single Mg adatom on a free-standing pristine GaSe monolayer, at the first-order saddle point of the penetration path by r2SCAN+rVV10 => deformation energy of the sheet 1.33 eV
one Bi atom on a free-standing trigonal-prismatic (1H) WSe2 monolayer missing two adjacent Se atoms from its upper face, at the first-order saddle point of the penetration path by r2SCAN+rVV10 => deformation energy of the sheet 7.07 eV
isolated Li atom on defective free-standing ML 1H-MoSe2 (one V_Se, upper Se sublayer), at the first-order saddle point of the penetration path by r2SCAN+rVV10 (remark: the top is a crossing of two electronic states) => deformation energy of the sheet 2.15 eV
single Li atom on Se-deficient freestanding monolayer 1T-HfSe2, one Se atom removed from the top surface, at the first-order saddle point of the penetration path by r2SCAN+rVV10 => deformation energy of the sheet 0.55 eV
one Cr atom on free-standing monolayer 1H-MoSe2 with two Se vacancies, one in each face and as close as they can be, at the transition state for passing through by r2SCAN+rVV10 => deformation energy of the sheet 4.24 eV
one cesium atom on an unsupported, defect-free hexagonal bilayer of SiO2, at the first-order saddle point of the penetration path by r2SCAN+rVV10 => deformation energy of the sheet 0.68 eV
single Mg adatom on a free-standing pristine 1H-MoSe2 monolayer, at the first-order saddle point of the penetration path by r2SCAN+rVV10 (remark: the saddle is unconfirmed) => deformation energy of the sheet 5.68 eV
isolated Pd atom on defective free-standing ML 1H-MoTe2 (one V_Te, upper Te sublayer), at the first-order saddle point of the penetration path by r2SCAN+rVV10 => deformation energy of the sheet 2.87 eV
one Cr atom on free-standing monolayer 1T-ZrS2 with one S vacancy in the upper face, at the transition state for passing through by r2SCAN+rVV10 => deformation energy of the sheet 3.21 eV
one Pt atom on free-standing pristine monolayer h-BN, at 4% biaxial tension, at the transition state for passing through by r2SCAN+rVV10 => deformation energy of the sheet 7.68 eV
isolated Rh atom on suspended pristine single-layer h-BN, at the first-order saddle point of the penetration path by r2SCAN+rVV10 => deformation energy of the sheet 11.17 eV
Ag single atom on a free-standing 1H-MoSe2 monolayer with a single O-for-Se substitution in the top Se layer, at the first-order saddle point of the penetration path by r2SCAN+rVV10 => deformation energy of the sheet 5.62 eV